Calculated properties

Q: What does DFT-HSE06 give for rhombohedral calcium rhodium oxide Ca3RhO6 (space group R-3, No. 148)?
A: The calculated VBM–CBM gap is 1.6 eV.

Task: estimate the DFT-HSE06 result for trigonal cadmium zinc telluride CdZn4Te5 (space group P3m1, No. 156).
Answer: calculated VBM–CBM gap 1.9 eV

Task: estimate the r2SCAN+rVV10 result for RaLaBr5 (space group C2/c).
Answer: energy offset between the first and second valence bands 0.25 eV

Task: estimate the r2SCAN+U result for MnTiO4 (space group P2/c).
Answer: average Bader charge of Mn 2.06 e, average Bader charge of Ti 2.41 e and average Bader charge of O -1.12 e

Task: estimate the DFT-r2SCAN result for monoclinic intermetallic Nb2Mn3Fe (space group C2, No. 5).
Answer: volume per atom 14 Å³ per atom

Task: estimate the r2SCAN+U result for β-Mo3Fe2O12.
Answer: dE_g/dP 21.8 meV/GPa, calculated volumetric deformation potential of the energy gap -0.72 eV, calculated volume deformation potential of the minimum direct band gap -0.44 eV, volume dependence of the magnetic moment, ∂ln m/∂ln V 0.03 and modulus of hydrostatic compression 33.1 GPa

Task: estimate the DFT-r2SCAN result for trigonal intermetallic Mg6IrPd2 (space group P-3m1, No. 164).
Answer: average Bader charge of Mg 1.48 e, average Bader charge of Ir -2.67 e and average Bader charge of Pd -3.09 e

Q: What does r2SCAN+rVV10 give for monoclinic cadmium indium tin bromide CdInSnBr5 (space group C2/c, No. 15)?
A: The E_hull is 89 meV atom⁻¹, the cohesive energy (E_coh) is 2.66 eV/atom, the calculated density is 4.41 g/cm³ and the formation enthalpy with spin-orbit coupling is -0.799 eV/atom.

Task: estimate the DFT-r2SCAN result for rhombohedral intermetallic LaSc2Zn9 (space group R-3m, No. 166).
Answer: ħω_p 3.96 eV, Fermi velocity vF (rms) 4.05 ×10⁵ m/s, electrical resistivity times electron MFP 13.6 ×10⁻¹⁶ Ω m², minimum plasma energy ħω_p 3.87 eV, largest principal plasma frequency 4.00 eV and ρλ along the most favorable axis 13.1 ×10⁻¹⁶ Ω m²

Task: estimate the r2SCAN+U result for Na4Y3VO8 (space group C2/m).
Answer: electron effective mass mn* (density of states) 5.4 mₑ, effective density of states in the conduction band at 300 K 3.2e+20 per cm³, energy separation to the next conduction band of the same spin 1.08 eV, effective hole mass for density of states calculations 25 mₑ, NV (300 K) 3.1e+21 per cm³ and splitting between the top valence band and the next same-spin band 0.00 eV

Task: estimate the DFT-r2SCAN result for tetragonal intermetallic AgAuZn5 (space group P4/mmm, No. 123).
Answer: occupation n_4d per Ag atom 9.8, occupied Ag 4d band center relative to the Fermi level -5.63 eV, occupation n_5d per Au atom 9.8, occupied Au 5d band center relative to the Fermi level -5.16 eV, occupation n_3d per Zn atom 10 and occupied Zn 3d band center relative to the Fermi level -7.76 eV

Task: estimate the DFT-r2SCAN result for cubic rubidium sodium silicide RbNa2Si17 (space group Fd-3m, No. 227).
Answer: Im ε_inter at ħω = 3 eV 8.7 and Im ε_inter at ħω = 5 eV 15

Task: estimate the DFT-r2SCAN result for rhombohedral strontium bismuth oxide Sr3BiO6 (space group R-3, No. 148).
Answer: average Bader charge of Sr 1.62 e, average Bader charge of Bi 2.60 e and average Bader charge of O -1.24 e

Task: estimate the r2SCAN+rVV10 result for monoclinic strontium tin bromide SrSnBr4 (space group P2/m, No. 10).
Answer: effective hole mass for density of states calculations 2.4 mₑ, NV (300 K) 9.5e+19 per cm³ and energy offset between the first and second valence bands 1.34 eV

Q: What does DFT-r2SCAN give for orthorhombic nickel platinum germanide NiPt3Ge (space group Pnma, No. 62)?
A: The Ni 3d PDOS at EF (states/eV/Ni atom) is 1.18, the Pt 5d PDOS at EF (states/eV/Pt atom) is 0.41, the Ge 4s PDOS at EF (states/eV/Ge atom) is 0.067 and the Ge 4p PDOS at EF (states/eV/Ge atom) is 0.17.

Task: estimate the r2SCAN+rVV10 result for SrIn2As (space group Amm2).
Answer: Vzz at the Sr nucleus 6.66 ×10²¹ V/m², EFG asymmetry (Sr) 0.26, absolute value of the nuclear quadrupole coupling constant of strontium 49.1 MHz, highest pure quadrupole resonance frequency of strontium 8.14 MHz, Vzz at the As nucleus 15.8 ×10²¹ V/m² and EFG asymmetry (As) 0.81